Calculated properties

VCoSi (P63mc), (11-20) surface, 3.9 Å film / optB88-vdW / work function φ 4.6 eV
Rb<sub>2</sub>ReBr<sub>6</sub> (Fm-3m, #225) / HSE (remark: not the ground state) / largest local magnetic moment (spin contribution) 2.004 μB
Ca<sub>2</sub>PtZn<sub>3</sub>Ga<sub>4</sub> (P-4m2, #115) / GGA-PBEsol (remark: doubtful) / density of electronic states g(E) within roughly 0.4 eV on either side of the Fermi level 0.391 states/eV per atom
Au<sub>5</sub>Cu (Amm2, #38), (010) facet, 8.5 Å film / r²SCAN / density of electronic states g(E) within roughly 0.2 eV on either side of the Fermi level 0.317 states/eV per atom
Na2TlPS4 (I-42m) / PET-OMat-S (machine-learned potential) / heat of formation -0.7 eV per atom
Nb5Si3 (Fmmm), Sr substituting for Nb (site 1 of 3), 1 in 20 / rMS-RPBEl (remark: doubtful: it includes the strain energy of another functional's geometry) / substitutional energy 5.6 eV
Hf2PdCu (P4/mmm) / HISS / computed bandgap energy 0.0 eV
AgAuLiPO<sub>4</sub> (I-4, #82) / RPA@r2SCAN / heat of formation -1.5 eV per atom
3R-niobium(IV) selenide, bismuth replacing selenium (site 1 of 2), 1 in 32 / r2SCAN+SOC (remark: doubtful: the cells may differ in a second way, such as a distortion that only some of them made, so their differences needn't come from the stated change) / density of electronic states g(E) within roughly 0.4 eV on either side of the Fermi level 0.597 states/eV per atom
W2RuNi2Si4 (P3m1), (11-20) surface, 7.8 Å film / GGA-PBEsol / density of electronic states g(E) within roughly 0.2 eV on either side of the Fermi level 0.525 states/eV per atom
L10 VIr (P4/mmm, #123), gallium replacing iridium, 6.25% Ga / r²SCAN / density of electronic states g(E) within roughly 0.4 eV on either side of the Fermi level 0.898 states/eV per atom
In<sub>3</sub>Ga<sub>2</sub>As<sub>5</sub> (C2, #5), (100) facet, 14.0 Å film / r²SCAN / valence band maximum below the vacuum level 4.7 eV
Sc<sub>2</sub>TiRu<sub>3</sub>Si<sub>3</sub> (Amm2, #38), (010) facet, 5.8 Å film / r2SCAN+rVV10 / density of electronic states g(E) within roughly 0.2 eV on either side of the Fermi level 0.785 states/eV per atom
silver aluminium oxide (I-42d, #122), (110) facet, 5.2 Å film / GGA-PBEsol / electron affinity (EA) 4.5 eV
iridium(IV) oxide (P4<sub>2</sub>/mnm, #136), arsenic replacing oxygen, 1 in 16 / r²SCAN / unit-cell parameter a 4.581 Å / unit-cell edge length c 3.207 Å / ⟨d<sub>NN</sub>⟩ (dopant site, 3-fold coordination) 2.196 Å / atomic volume change ΔΩ/Ω<sub>0</sub> 5.622 %
SbPS4 (C2221) / SCAN / electron effective mass 0.66 m0